First-principles data

| Formula | Symmetry | Case | Method | Remark | Result |
|---|---|---|---|---|---|
| Ag3VTe4 | #215 | - | PBEsol | - | hole mass (harmonic mean over directions) 0.415 m_e; shear modulus (Hill average) 8.62 GPa; Young's modulus (Hill average) 22.82 GPa; elastic constant C11 38.27 GPa; elastic constant C12 13.19 GPa |
| C4H5N3O2 | P1 | +2% uniaxial strain along [010] | r²SCAN+D3(BJ) | - | hole mass (harmonic mean over directions) 1.651 m_e; energy relative to the unstrained cell 0.348 meV/atom; uniaxial stress, positive in tension 0.578 GPa |
| Mg2GeSiN4 | I-4 | - | r2SCAN | doubtful | hole mass (harmonic mean over directions) 1.401 m_e |
| ThSeF2 | Pmmn | on the lattice of ThSF2 | PBEsol | - | hole mass (harmonic mean over directions) 0.488 m_e; shear modulus (Hill average) 55.24 GPa; Young's modulus (Hill average) 148.0 GPa; Poisson's ratio (Hill average) 0.340; longitudinal speed of sound in a polycrystal 4.985 km/s |
| C2H7NS | #9 | pressurized to 1.5 GPa | TASK | - | hole mass (harmonic mean over directions) 1.326 m_e |
| tellurite (tellurium dioxide) | - | (001)-plane biaxial strain: -4.5% | AK13 | - | hole mass (harmonic mean over directions) 0.973 m_e |
| γ-tungsten trioxide | - | (010)-plane biaxial strain: +1.5% | PBEsol | doubtful | hole mass (harmonic mean over directions) 1.619 m_e |
| C4H20B4Cl2N2O6 | #2 | under uniaxial strain of +1.6% in the [010] direction | rVV10 | doubtful | hole mass (harmonic mean over directions) 6.023 m_e |